| Formula | Space group | Case | Theory | Remark | Result |
|---|---|---|---|---|---|
| NiAs-type ScTe | - | -2% [11̄00] uniaxial strain | PET-MAD-S 1.6 (machine-learned potential) | without LO-TO splitting | highest phonon wavenumber at q = 0 (without LO–TO splitting) 221 cm^-1 |
| LaNi | C2/m, No. 12 | - | optB88-vdW | - | average volume per atom 24.8 Å³ per atom |